Calculated properties

Within PBE, a (010)-oriented orthorhombic Mg2CdZnO4 surface in Amm2 (slab thickness = 4.0 Å) is found to have a work function of 4.78 eV.
a (11-20)-oriented trigonal CoZnOS surface in P3m1 (slab thickness = 3.4 Å) was studied in LDA, where its work function equals 4.97 eV.
Within optB86b-vdW, a (001)-oriented tetragonal MnAu2 surface in I4/mmm (slab thickness = 17.4 Å) is found to have a work function of 5.07 eV.
A 2D slab of orthorhombic GeC in Imm2 (thickness of 2 layers) was studied in vdW-DF-cx (remark: doubtful), where its work function equals 5.05 eV.
A (10-10)-oriented film of NbN (t ≈ 10 Å, outermost Nb atoms replaced with Mo) was studied in HSE06 (remark: doubtful: this k-mesh is coarse for a metal), where its work function equals 3.52 eV.
a (10-10)-oriented trigonal Hf2ZrC3 surface in P-3m1 (slab thickness = 5.7 Å) was studied in r2SCAN, where its work function equals 4.11 eV.
A 2D slab of monoclinic GeSSe in P2/m (thickness of 3 layers) was studied in PBE+D3(BJ), where its work function equals 5.67 eV.
Within PBEsol, a (111)-oriented film of PtSn2 (t ≈ 11 Å, outermost Sn atoms replaced with Ag) is found to have a work function of 4.39 eV.
Within LDA, a (100) film of LiAl3 (about 10 Å thick, with Mg for the outermost Al) is found to have a work function of 3.38 eV.
Within LDA, a (100)-oriented marcasite-type OsSb2 surface (slab thickness = 6.0 Å) is found to have a work function of 4.65 eV.
The (100) surface of Au3In in Pmmn (9.4 Å film) was studied in r2SCAN, where its work function equals 4.85 eV.
The (11-20) surface of MoP in P-6m2 (6.4 Å film) was studied in PBE, where its work function equals 4.67 eV.